Simulation summary

At the r²SCAN level, a Ta2O5(1 1 1) slab [Fm-3m] (remark: perhaps lowered by a distortion) shows a surface energy of 0.58 J/m².
At the r²SCAN level, a LaCuAl3(1 1 0) slab [I4mm] shows a surface energy of 1.39 J/m².
According to r²SCAN, an ordered Sc3In0.5Ga0.5(11-20) slab [P-6m2] has a surface energy of 1.38 J/m².
At the r2SCAN+rVV10 level, a CsLaTi2O6(3 1 0) slab [Pm-3m] shows a surface energy of 1.03 J/m².
According to r²SCAN, the (120) surface of B4AsP3 [Pmn21] has a surface energy of 1.57 J/m².
According to r²SCAN, an Y2Co2O7(1 1 1) slab [Fd-3m] (remark: may be polar) has a surface energy of 1.16 J/m².
At the r²SCAN level, a Mo3NiGe3Si(01-12) slab [R3] (ISPIN = 1) shows a surface energy of 1.74 J/m².
At the r2SCAN+rVV10 level, a MgIn2SnAs4(1 0 3) slab [I-42m] shows a surface energy of 0.79 J/m².
At the r2SCAN+rVV10 level, a hexagonal YSF(0001) slab shows a surface energy of 1.04 J/m².
At the r2SCAN+rVV10 level, the (010) surface of Cs5RbPtTe2 [Pm] (remark: may be polar) shows a surface energy of 0.31 J/m².
At the r2SCAN+rVV10 level, a K2CuVSe4(0 0 1) slab [Fddd] shows a surface energy of 0.21 J/m².
At the r²SCAN level, the (10-2) surface of ScHf9N12 [C2/m] shows a surface energy of 1.43 J/m².
At the r²SCAN level, a SrCaTiGeO6(02-21) slab [R3] shows a surface energy of 1.15 J/m².
According to r2SCAN+rVV10, a Na2AgAs(1 0 1) slab [Pnma] has a surface energy of 0.48 J/m².
At the r²SCAN level, the (11-21) surface of LaAlN2 [P3121] (remark: may be polar) shows a surface energy of 1.79 J/m².
At the r²SCAN level, a Hf3Sb2(0 0 1) slab [I4/mmm] shows a surface energy of 0.45 J/m².
At the PBEsol level, a Hf2NbRh2B3(0 1 0) slab [Cmcm] shows a surface energy of 1.82 J/m².
At the r²SCAN level, an ordered Ga0.25Al0.75As(3 1 0) slab [P-43m] shows a surface energy of 1.05 J/m².
According to r²SCAN, a GaSiAs(0 1 0) slab [Pmn21] (same facet, different termination) has a surface energy of 0.74 J/m².
At the r²SCAN level, a Li2SrBr4(1 0 0) slab [Imma] shows a surface energy of 0.17 J/m².
According to r2SCAN+rVV10, a HgZn3Se3S(2 2 1) slab [Cm] has a surface energy of 0.50 J/m².
At the r2SCAN+rVV10 level, a Cs6NaPb5Br18(0 1 0) slab [P-1] (remark: perhaps lowered by a distortion) shows a surface energy of 0.23 J/m².
According to r²SCAN, a LaCo2Si2(1 0 0) slab [P21/c] (ISPIN = 1) has a surface energy of 1.73 J/m².
At the r2SCAN+U+rVV10 level, the (001) surface of Na2Mg3Fe5O10 [P-1] shows a surface energy of 0.68 J/m².
At the r²SCAN level, a GdHS(10-11) slab [P-6m2] shows a surface energy of 1.08 J/m².
At the r2SCAN+rVV10 level, a PbCdBr4(1 1 0) slab [I41/a] shows a surface energy of 0.25 J/m².
At the r2SCAN+rVV10 level, a Cs2GeCl4(0 1 1) slab [Pnma] shows a surface energy of 0.25 J/m².
According to r²SCAN, a LaGa6(1 0 1) slab [Cmcm] has a surface energy of 0.78 J/m².
According to r²SCAN, a PtCu2Ag5(1 1 3) slab [P4/mmm] has a surface energy of 1.18 J/m².
At the r²SCAN level, a ScHfZrAl(1 0 0) slab [Pmmm] shows a surface energy of 1.69 J/m².
At the r²SCAN level, a La5Nd3O12(01-11) slab [P3m1] shows a surface energy of 0.97 J/m².
At the r2SCAN+rVV10 level, a NaNbS6(1 3 0) slab [Cc] shows a surface energy of 0.30 J/m².